Calculated properties

compound	space group	functional	density of states within about 0.2 eV of the Fermi level [states/eV per atom]	mean Fermi velocity [10⁵ m/s]	Drude plasma energy (mean over directions) [eV]	Drude plasma energy (in the basal plane) [eV]	Drude plasma energy (along c) [eV]	resistivity times mean free path, ρλ (mean over directions) [10⁻¹⁶ Ω m²]
TiPdIrAu	I-4m2	r²SCAN	0.432	4.733	4.450	3.951	5.308	13.95